crystal  case  method  remark  result
a-InZnO (In:Zn = 2:1)  In atom (bonded to 6 O; 3.19 Å from the defect) at interstitial H (charge -1; as H on metal; nearest metals Zn at 1.7 Å, In at 1.9 Å, In at 2.7 Å, In at 3.1 Å and In at 3.2 Å)  DFT (r2SCAN)  not checked against measurements; a learned potential made the glass; usually not the lowest form at this charge; without the cell's charged background, about 0.2 eV higher per unit of positive charge; with the core hole its sign may differ  ΔE_B(In 1s, initial state) with respect to the pristine-film In average -0.01 eV; initial-state indium 1s core-electron binding energy minus that of the same atom without the defect 0.39 eV
amorphous In-Ga-Zn oxide (In:Ga:Zn = 3:1:1)  In atom (bonded to 6 O; 3.59 Å from the defect) at an O vacancy holding one H (charge +1; as H on metal; the missing O was bonded to 2 In and 1 Ga; nearest metals Ga at 1.8 Å, In at 2.1 Å, In at 2.6 Å, In at 3.2 Å and In at 3.7 Å)  DFT (r2SCAN)  not checked against measurements; a learned potential made the glass; without the cell's charged background, about 0.2 eV higher per unit of positive charge; with the core hole its sign may differ  ΔE_B(In 1s, initial state) with respect to the pristine-film In average -0.30 eV; initial-state indium 1s core-electron binding energy minus that of the same atom without the defect 0.03 eV
amorphous InGaZnO4 (a-InGaZnO4)  In atom (bonded to 6 O; 3.53 Å from the defect) at interstitial H (charge -1; as H on metal; nearest metals Zn at 1.6 Å, In at 1.9 Å, Zn at 2.5 Å, Ga at 3.5 Å and Ga at 3.5 Å)  DFT (r2SCAN)  not checked against measurements; a learned potential made the glass; usually not the lowest form at this charge; without the cell's charged background, about 0.2 eV higher per unit of positive charge; with the core hole its sign may differ  ΔE_B(In 1s, initial state) with respect to the pristine-film In average -0.02 eV; initial-state indium 1s core-electron binding energy minus that of the same atom without the defect -0.03 eV
a-InZnO (In:Zn = 5:1)  In atom (bonded to 6 O; 3.73 Å from the defect) at an O vacancy holding two H (charge 0; as two H on metals; the missing O was bonded to 3 In; nearest metals In at 1.8 Å, In at 2.3 Å, In at 2.4 Å, In at 3.1 Å and In at 3.3 Å)  DFT (r2SCAN)  not checked against measurements; a learned potential made the glass; with the core hole its sign may differ  ΔE_B(In 1s, initial state) with respect to the pristine-film In average 0.04 eV; initial-state indium 1s core-electron binding energy minus that of the same atom without the defect 0.30 eV
amorphous In-Ga-Zn oxide (In:Ga:Zn = 5:1:6)  In atom (bonded to 6 O; 3.34 Å from the defect) at two interstitial H from a split H2 (charge 0; as one H on metal and a hydroxyl; the metals nearest to either H are Zn at 1.7 Å, Zn at 1.8 Å, In at 2.7 Å, Zn at 2.7 Å and Zn at 2.7 Å)  DFT (r2SCAN)  not checked against measurements; a learned potential made the glass; with the core hole its sign may differ  ΔE_B(In 1s, initial state) with respect to the pristine-film In average -0.20 eV; initial-state indium 1s core-electron binding energy minus that of the same atom without the defect 0.02 eV
amorphous In2O3 (a-In2O3)  In atom (bonded to 5 O; to 4 O without the defect; 2.59 Å from the defect) at interstitial H (charge -1; as a hydroxyl; nearest metals In at 2.3 Å, In at 2.6 Å, In at 2.7 Å, In at 2.9 Å and In at 3.0 Å)  DFT (r2SCAN)  not checked against measurements; a learned potential made the glass; metals trap two of the electrons, and in HSE06 such forms are almost never as stable as charge +1; includes a lasting rearrangement of the glass; without the cell's charged background, about 0.2 eV higher per unit of positive charge; with the core hole its sign may differ  ΔE_B(In 1s, initial state) with respect to the pristine-film In average 0.41 eV; initial-state indium 1s core-electron binding energy minus that of the same atom without the defect -0.18 eV
amorphous In-Ga-Zn oxide (In:Ga:Zn = 10:1:1)  In atom (bonded to 6 O; to 5 O without the defect; 3.32 Å from the defect) at an O vacancy holding one H (charge -1; as H on metal; the missing O was bonded to 2 In and 1 Ga; nearest metals In at 1.6 Å, In at 2.1 Å, Ga at 2.4 Å, Zn at 3.6 Å and In at 3.9 Å)  DFT (r2SCAN)  not checked against measurements; a learned potential made the glass; it may ionize in a larger cell; metals trap two of the electrons, and in HSE06 such forms are almost never as stable as charge +1; without the cell's charged background, about 0.2 eV higher per unit of positive charge; with the core hole its sign may differ  ΔE_B(In 1s, initial state) with respect to the pristine-film In average -0.01 eV; initial-state indium 1s core-electron binding energy minus that of the same atom without the defect -0.02 eV
a-InGaO (In:Ga = 2:1)  In atom (bonded to 6 O; 2.73 Å from the defect) at interstitial H (charge -1; as a hydroxyl; nearest metals In at 2.5 Å, Ga at 2.6 Å, In at 2.6 Å, In at 2.7 Å and In at 3.3 Å)  DFT (r2SCAN)  not checked against measurements; a learned potential made the glass; metals trap two of the electrons, and in HSE06 such forms are almost never as stable as charge +1; without the cell's charged background, about 0.2 eV higher per unit of positive charge; with the core hole its sign may differ  ΔE_B(In 1s, initial state) with respect to the pristine-film In average -0.06 eV; initial-state indium 1s core-electron binding energy minus that of the same atom without the defect 0.15 eV
amorphous In-Ga-Zn oxide (In:Ga:Zn = 2:1:2)  In atom (neighbours O at 2.10, 2.15, 2.17, 2.20, 2.23 and 2.24 Å; nearest metal Zn at 3.04 Å), defect-free, quenched sample 5  DFT (r2SCAN)  not checked against measurements; a learned potential made the glass  ΔE_B(In 1s, initial state) with respect to the pristine-film In average -0.20 eV
amorphous phase of In-Ga-Zn-O with 5:1:3 cation stoichiometry  In atom (with a share of the trapped electrons; neighbours O at 2.16, 2.33, 2.41 and 2.51 Å; nearest metal In at 2.86 Å; 2.0 Å from the defect) at an O vacancy holding one H (charge -1; as H on metal; the missing O was bonded to 3 In and 1 Zn; nearest metals In at 2.0 Å, In at 2.0 Å, Zn at 2.3 Å, In at 2.5 Å and In at 3.7 Å)  DFT (r2SCAN)  not checked against measurements; a learned potential made the glass; it may ionize in a larger cell; metals trap two of the electrons, and in HSE06 such forms are almost never as stable as charge +1; without the cell's charged background, about 0.2 eV higher per unit of positive charge; with the core hole its sign may differ  ΔE_B(In 1s, initial state) with respect to the pristine-film In average 0.38 eV; initial-state indium 1s core-electron binding energy minus that of the same atom without the defect 0.12 eV
amorphous phase of In-Ga-Zn-O with 3:2:1 cation stoichiometry  In atom (bonded to 6 O; 3.22 Å from the defect) at an O vacancy holding one H (charge -1; as H on metal; the missing O was bonded to 2 In and 1 Ga; nearest metals Ga at 1.7 Å, In at 1.8 Å, In at 2.2 Å, Ga at 3.1 Å and Ga at 3.4 Å)  DFT (r2SCAN)  not checked against measurements; a learned potential made the glass; it may ionize in a larger cell; metals trap two of the electrons, and in HSE06 such forms are almost never as stable as charge +1; without the cell's charged background, about 0.2 eV higher per unit of positive charge; with the core hole its sign may differ  ΔE_B(In 1s, initial state) with respect to the pristine-film In average -0.53 eV; initial-state indium 1s core-electron binding energy minus that of the same atom without the defect -0.12 eV
amorphous phase of In-Ga-Zn-O with 2:3:1 cation stoichiometry  In atom (bonded to 5 O; 3.65 Å from the defect) at an O vacancy (charge +2; the missing O was bonded to 2 In and 2 Ga; nearest metals Ga at 2.1 Å, In at 2.3 Å, Ga at 2.4 Å, In at 2.7 Å and Ga at 3.3 Å)  DFT (r2SCAN)  not checked against measurements; a learned potential made the glass; without the cell's charged background, about 0.2 eV higher per unit of positive charge; with the core hole its sign may differ  ΔE_B(In 1s, initial state) with respect to the pristine-film In average -0.18 eV; initial-state indium 1s core-electron binding energy minus that of the same atom without the defect 0.14 eV
amorphous phase of In-Ga-Zn-O with 1:1:2 cation stoichiometry  In atom (bonded to 6 O; 3.05 Å from the defect) at interstitial H (charge -1; as a hydroxyl; nearest metals Zn at 2.2 Å, In at 2.4 Å, Zn at 2.4 Å, Zn at 2.7 Å and Zn at 3.0 Å)  DFT (r2SCAN)  not checked against measurements; a learned potential made the glass; it may ionize in a larger cell; metals trap two of the electrons, and in HSE06 such forms are almost never as stable as charge +1; without the cell's charged background, about 0.2 eV higher per unit of positive charge; with the core hole its sign may differ  ΔE_B(In 1s, initial state) with respect to the pristine-film In average -0.44 eV; initial-state indium 1s core-electron binding energy minus that of the same atom without the defect -0.13 eV
a-InGaO (In:Ga = 1:1)  In atom (bonded to 5 O; to 6 O without the defect; 2.41 Å from the defect) at an O vacancy holding one H (charge -1; as H on metal; the missing O was bonded to 3 In and 1 Ga; nearest metals Ga at 1.5 Å, In at 2.4 Å, In at 2.4 Å, In at 2.5 Å and Ga at 3.6 Å)  DFT (r2SCAN)  not checked against measurements; a learned potential made the glass; it may ionize in a larger cell; metals trap two of the electrons, and in HSE06 such forms are almost never as stable as charge +1; without the cell's charged background, about 0.2 eV higher per unit of positive charge; with the core hole its sign may differ  ΔE_B(In 1s, initial state) with respect to the pristine-film In average 0.30 eV; initial-state indium 1s core-electron binding energy minus that of the same atom without the defect 0.55 eV